Compound	Case	Method	Remark	Standard Gibbs free energy change at 25 °C [kJ mol⁻¹]
aqueous conversion of [Co(NH2OH)2(H2O)4]²⁺ (octahedral, quartet, ligand bound by 1 O on N and 1 amine N, protonated at O on N and amine N) to [Co(NH2OH)2(H2O)3]²⁺ (square pyramidal, quartet, ligand bound by 1 O on N and 1 amine N, protonated at O on N and amine N)	balanced by liquid water; ligand, in any protonation state: hydroxylamine	ωB97M-V/SMD//B3LYP-D4 with no outer waters	not checked against measurements	24.5
aqueous conversion of [Cu(C6H5O7)(H2O)]²⁻ (tetrahedral, singlet, ligand bound by 1 alcohol OH and 2 carboxyl O, protonated at coordinated alcohol O) to [Cu(C6H5O7)(H2O)2]²⁻ (tetrahedral, singlet, ligand bound by 1 alcohol OH and 1 carboxyl O, protonated at coordinated alcohol O)	balanced by liquid water; ligand, in any protonation state: citrate	ωB97M-V/SMD//B3LYP-D4 with 12 explicit outer waters and a learned potential's vibrations	not checked against measurements; unsure by about 10 kJ/mol	4.0
the aqueous conversion of [MoO(H2O)5]²⁺ (distorted octahedral, singlet) to [Mo(OH)2(H2O)4]²⁺ (octahedral, triplet)	balanced by liquid water	ωB97M-V/SMD//B3LYP-D4 with no outer waters	not checked against measurements	27.3
the aqueous conversion of [CeCl2(H2O)6]²⁺ (square antiprismatic, singlet) to [CeCl2(H2O)7]²⁺ (tricapped trigonal prismatic, singlet)	balanced by liquid water	PBE0-D3(BJ)/SMD//B3LYP-D4 with no outer waters	not checked against measurements	14.1